Calculated properties

Task: estimate the PBEsol result for the (010) surface of CdZnSSe (Pm) (6.0 Å film).
Answer: surface formation energy 0.37 J m-2

Q: What does HSE06 give for a (10-10) film of FePt2 (about 13 Å thick, with Cr for the outermost Fe)?
A: The workfunction is 4.98 eV.

Q: What does r2SCAN+rVV10 give for the (100) surface of Al5AsSb4 (Imm2) (8.6 Å film)?
A: The computed minimum direct band gap is 1.142 eV.

Q: What does r2SCAN+D4 give for Li substituting for Mg in MgZnSiO4 (Pmc21) (1 in 4)?
A: The net spin magnetisation per cell is 1 μ_B and the largest local spin magnetic moment μ_spin is 0.213 μ_B.